Calculated properties

## Pd3Pt2In3 in #65
r²SCAN results
net magnetization: 0.00 μ_B/atom

## TiW2C3 in #166
r²SCAN results
theoretical density: 12.32 g/cm^3
cohesive energy E_c: 7.62 eV per atom
total DOS at the Fermi energy: 0.226 per eV per atom

## Rh3Sn2Bi in #189, (21-30) facet
r²SCAN results
surface energy γ: 1.37 J/m²

## NaNiVO4 in #148, (0001) facet
r²SCAN results
surface energy γ: 0.34 J/m²

## PtCu3Be4 in #139
r²SCAN results
theoretical density: 8.67 g/cm^3
formation energy ΔE_cp relative to the most competing phases: 42 meV atom⁻¹
cohesive energy E_c: 4.35 eV per atom
total DOS at the Fermi energy: 0.28 per eV per atom

## BiRhTe in #198, temperature: 300
r²SCAN+rVV10 results
κ_L along the highest-κ direction at room temperature (r2SCAN, BTE): 10.98 W/(m K)
isotopically pure average lattice thermal conductivity at room temperature (r2SCAN, BTE): 11.13 W/(m K)
four-phonon contribution to the total scattering rate of heat-carrying phonons at room temperature (BTE, r2SCAN): 3.4 %
phonon mean free path at which the normalized cumulative κ_L reaches 0.5 (BTE with r2SCAN, T = 300 K): 135.8 nm
κ_L along a at room temperature (BTE, r2SCAN): 10.98 W/(m K)
b-axis lattice thermal conductivity at room temperature from the Boltzmann transport equation with r2SCAN: 10.98 W/(m K)

## Sc2PtAuSiSb in #160
r²SCAN results
net magnetization: 0.00 μ_B/atom

## LiMoO3 in #9
r²SCAN+U results
remark: the magnetic order is undecided
site magnetic moment (max.): 0.49 μB
spontaneous magnetization: 0.00 T
energy of the lowest non-ferromagnetic order relative to the ferromagnetic state: 0.0 meV per magnetic atom

## Be2B4C5 in #119
r²SCAN results
theoretical density: 2.73 g/cm^3
formation energy ΔE_cp relative to the most competing phases: 534 meV atom⁻¹
cohesive energy E_c: 6.01 eV per atom
total DOS at the Fermi energy: 0.27 per eV per atom

## Zn2Sn2SbAs3 in #5
r²SCAN+rVV10 results
net magnetization: 0.00 μ_B/atom

## TaOCl3 in #136
HSE06 results
calculated electronic band gap: 4.25 eV

## PbGe2O6 in P-31m
r²SCAN+rVV10 results
theoretical density: 7.73 g/cm^3
formation energy ΔE_cp relative to the most competing phases: 5 meV atom⁻¹
cohesive energy E_c: 4.76 eV per atom

## TaBe3 in R-3m, spin-orbit: if heavy
the Boltzmann equation for a metal (on r²SCAN's electron-phonon coupling, with PBEsol's spin-orbit correction) results
intrinsic (phonon-limited) resistivity ρ_e-ph at room temperature (r²SCAN plus SOC correction, if any): 22.96 μΩ cm
lowest principal value of ρ_e-ph at room temperature from r2SCAN with any correction for spin-orbit interaction: 21.06 μΩ cm
resistivity along the most resistive direction divided by that along the least resistive (r²SCAN, any spin-orbit correction included): 1.33
electron MFP at room temperature (r²SCAN, incl. SOC correction if any): 8.9 nm
r2SCAN Drude scattering time τ of electrons at room temperature, including any SOC correction: 17.5 fs
r2SCAN square-wire resistivity ρ (w = 8 nm, T = 300 K, any SOC correction included): 40.9 μΩ cm

## InSnTe2 in R-3m
r²SCAN+rVV10 results
E_form: -0.32 eV per atom

## Sc2BiS in R-3m
r²SCAN results
net magnetization: 0.00 μ_B/atom

## AlMoO3 in #8
HSE06 results
mean atomic volume: 10.3 Å³/atom